First-principles data

We ran PBEsol on HSE06 geometries on the Y(Hf)-Ta(Hf) associate in HfO2 (space group Pca21) (charge +1, spin 1/2, about C1 symmetry, nucleus: Y with 8 O at 2.18 to 3.04 Å, part of the defect, 2.37 Å from the atom with the most spin) (remark: the electron may be partly the host's own) and found that its Voronoi atomic spin population ρ is -0.002 electrons. When the Pt(Si) defect in β-SiC (3C polytype, charge -1, spin 3/2, about Td symmetry, nucleus: Pt with 4 C at 2.07 Å, part of the defect and with the most spin) is calculated with HSE06, the Voronoi atomic spin population ρ is 0.924 electrons, the s-orbital spin population in the atom's PAW sphere is -0.003 electrons, the N_p↑ − N_p↓ in the atom's PAW sphere is 0.077 electrons and the N_d↑ − N_d↓ in the atom's PAW sphere is 0.575 electrons.